Formula & Space group & Method & Remark & Result \\
\hline
BaMgIn2Ge & Imm2 & PBEsol & - & volume 26.7 Å³ per atom \\
CsLiGeF6 & No. 149 & PET-MAD-S 1.6 (machine-learned potential) & - & shear modulus (Hill average) 13.42 GPa; Young's modulus (Hill average) 34.94 GPa; elastic constant C11 45.99 GPa; elastic constant C12 18.87 GPa; elastic constant C13 19.26 GPa; elastic constant C33 59.21 GPa \\
RbAgAlF6 & C2 & PBEsol & without LO-TO splitting & top optical phonon 603 cm⁻¹ \\
zinc-blende CoN & - & vdW-DF & - & density of states within about 0.2 eV of the Fermi level 0.784 states/eV per atom; mean Fermi velocity 4.721 10⁵ m/s \\
CaCoAuGe2 & No. 22 & r2SCAN & doubtful & volume 18.5 Å³ per atom \\
LuGaB2O6 & No. 148 & r2SCAN & without LO-TO splitting & top optical phonon 1232 cm⁻¹ \\
TiPd2O6 & P-31m & MACE-MPA-0 (machine-learned potential) & without LO-TO splitting & top optical phonon 653 cm⁻¹ \\
WCoP & No. 189 & MACE-MPA-0 (machine-learned potential) & - & volume 12.0 Å³ per atom \\